According to HISS, TaTiCo4Al10 (space group C2/m, No. 12) (remark: doubtful: the cell and its end members may not have kept one structure) has a mixing enthalpy with respect to P2/m TiCo2Al5 and P2/m TaCo2Al5 of 0.311 meV/atom.